DFT results

We ran r2SCAN with spin–orbit coupling on positive charge carriers (holes) in ZnMoTeO$_6$ (space group P2$_1$2$_1$2) and found that its highest power factor over relaxation time (300 K) is 22 ×10¹⁰ W/(m K² s), its highest power factor over relaxation time (600 K) is 26 ×10¹⁰ W/(m K² s) and its highest power factor over relaxation time (900 K) is 24 ×10¹⁰ W/(m K² s).

We ran r2SCAN with spin–orbit coupling on positive charge carriers (holes) in Th$_2$AlH$_4$ (space group I4/mcm) (remark: The undoped crystal's own electrons and holes change the coefficient by 10 μV/K or more up to 10²¹ per cm³ at 300 K, up to 10²¹ at 600 K and up to 10²¹ at 900 K, and the second set's often at heavier doping and lower temperature too. Those values hang on the overlap, and on giving electrons and holes the same relaxation time. r2SCAN can close a real gap. HSE06 gives these bands no gap) and found that its highest power factor over relaxation time (300 K) is 0.31 ×10¹⁰ W/(m K² s), its highest power factor over relaxation time (600 K) is 0.66 ×10¹⁰ W/(m K² s) and its highest power factor over relaxation time (900 K) is 0.34 ×10¹⁰ W/(m K² s).

We ran r2SCAN with spin–orbit coupling on holes in ZnInGaSe3S (space group P1) and found that its highest power factor over relaxation time (with a coefficient of at least 100 microvolt per K, 300 K) is 12 ×10¹⁰ W/(m K² s).

We ran HSE06 with spin–orbit coupling on conduction electrons in Zn$_4$BeS$_5$ (space group I$\bar{4}$m2) and found that its highest power factor over relaxation time (with a coefficient of at least 100 microvolt per K, 300 K) is 1.9 ×10¹⁰ W/(m K² s), its highest power factor over relaxation time (with a coefficient of at least 100 microvolt per K, 600 K) is 5.3 ×10¹⁰ W/(m K² s) and its highest power factor over relaxation time (with a coefficient of at least 100 microvolt per K, 900 K) is 21 ×10¹⁰ W/(m K² s).

When positive charge carriers (holes) in PtGeS (space group Pca2$_1$) is calculated with r2SCAN with spin–orbit coupling (remark: The undoped crystal's own electrons and holes change the coefficient by 10 μV/K or more up to 10¹⁸ per cm³ at 900 K, and the second set's often at heavier doping and lower temperature too. Those values hang on the gap, and on giving electrons and holes the same relaxation time. r2SCAN usually makes a gap too narrow. HSE06 gives these bands a gap of 1.39 eV), the highest power factor over relaxation time (300 K) is 24 ×10¹⁰ W/(m K² s), the highest power factor over relaxation time (600 K) is 54 ×10¹⁰ W/(m K² s) and the highest power factor over relaxation time (900 K) is 76 ×10¹⁰ W/(m K² s).

When positive charge carriers (holes) in Tm(OH)$_2$Cl (space group P2$_1$/m) is calculated with HSE, the highest power factor over relaxation time (300 K) is 7.7 ×10¹⁰ W/(m K² s), the highest power factor over relaxation time (600 K) is 21 ×10¹⁰ W/(m K² s) and the highest power factor over relaxation time (900 K) is 35 ×10¹⁰ W/(m K² s).

We ran r2SCAN with spin–orbit coupling on positive charge carriers (holes) in rocksalt RbCl and found that its highest power factor over relaxation time (300 K) is 23 ×10¹⁰ W/(m K² s), its highest power factor over relaxation time (600 K) is 39 ×10¹⁰ W/(m K² s) and its highest power factor over relaxation time (900 K) is 39 ×10¹⁰ W/(m K² s).

When conduction electrons in claudetite II (As$_2$O$_3$) (space group P2$_1$/c) is calculated with HSE06 with spin–orbit coupling, the highest power factor over relaxation time (300 K) is 10 ×10¹⁰ W/(m K² s), the highest power factor over relaxation time (600 K) is 27 ×10¹⁰ W/(m K² s) and the highest power factor over relaxation time (900 K) is 39 ×10¹⁰ W/(m K² s).

When holes in Ca2Sc2Si2O (space group I4/mmm) is calculated with r2SCAN with spin–orbit coupling (remark: The undoped crystal's own electrons and holes change the coefficient by 10 μV/K or more up to 10²⁰ per cm³ at 300 K, up to 10²⁰ at 600 K and up to 10²¹ at 900 K, and the second set's often at heavier doping and lower temperature too. Those values, of which some even have their sign reversed, hang on the overlap, and on giving electrons and holes the same relaxation time. r2SCAN can close a real gap), the highest power factor over relaxation time (300 K) is 2.1 ×10¹⁰ W/(m K² s), the highest power factor over relaxation time (600 K) is 6.3 ×10¹⁰ W/(m K² s) and the highest power factor over relaxation time (900 K) is 12 ×10¹⁰ W/(m K² s).

We ran r2SCAN with spin–orbit coupling on holes in CdAlAsSe (space group R3m) and found that its highest power factor over relaxation time (300 K) is 7.2 ×10¹⁰ W/(m K² s), its highest power factor over relaxation time (600 K) is 24 ×10¹⁰ W/(m K² s) and its highest power factor over relaxation time (900 K) is 49 ×10¹⁰ W/(m K² s).

We ran r2SCAN with spin–orbit coupling on electrons in BiAuSeS (space group R3m) (remark: The undoped crystal's own electrons and holes change the coefficient by 10 μV/K or more up to 10¹⁹ per cm³ at 600 K and up to 10¹⁹ at 900 K, and the second set's often at heavier doping and lower temperature too. Those values hang on the gap, and on giving electrons and holes the same relaxation time. r2SCAN usually makes a gap too narrow. HSE06 gives these bands a gap of 0.71 eV) and found that its highest power factor over relaxation time (300 K) is 2.7 ×10¹⁰ W/(m K² s), its highest power factor over relaxation time (600 K) is 7.5 ×10¹⁰ W/(m K² s) and its highest power factor over relaxation time (900 K) is 13 ×10¹⁰ W/(m K² s).

We ran HSE06 with spin–orbit coupling on positive charge carriers (holes) in cubic antiperovskite Rb$_3$OBr and found that its highest power factor over relaxation time (300 K) is 46 ×10¹⁰ W/(m K² s), its highest power factor over relaxation time (600 K) is 93 ×10¹⁰ W/(m K² s) and its highest power factor over relaxation time (900 K) is 120 ×10¹⁰ W/(m K² s).